DFT results

* Ga12Al6O2N13As3 in P3, trigonal, far pair: SevenNet-l3i5 (machine-learned potential) (remark: doubtful: the cells may differ in a second way, such as a distortion that only some of them made, so their differences needn't come from the stated change) pair interaction energy (negative = attractive) -0.397 eV
* Ga8BiSe7 in C2/m, monoclinic, close pair: DFT (LDA) (remark: doubtful: it includes the strain energy of another functional's geometry) pair interaction energy (negative = attractive) -0.370 eV